DFT results

At the DFT-PBEsol level, the band of the Co-S stretch of S bonded to C and three Co (mixed with the motion of the slab's own bonds; one mode per cell) at the reacting site after the step EtSH → SEt* + H* (EtSH dissociates at a bond to H) on clean Co(0001) (supercell cross-section 0.8 nm²) (remark: not checked against measurements; the product may have lower forms) shows an infrared intensity per cell for polarization perpendicular to the surface of 0.0 km/mol.